First-principles data

crystal; symmetry; system; functional; remark; result
amorphous InGaZnO_x (In/Ga/Zn molar ratio 3/1/2); -; O atom (bonded to 3 In and 1 Ga at 2.10 to 2.36 Å), sample 4, generated by quenching, no defect introduced; r²SCAN with semicore states; "such values missed their lab check; a learned potential made the glass"; ¹⁷O quadrupolar coupling constant C_Q -3.30 MHz
Zr2Si; I4/mcm; -; RPBE; not checked against measurements; "energy of formation of a Schottky defect per formula unit in the dilute limit 9.35 eV; E_f of an antisite pair at infinite separation 5.49 eV; Zr Frenkel defect formation energy per pair, non-interacting limit 9.56 eV; Si Frenkel defect formation energy per pair, non-interacting limit 6.03 eV"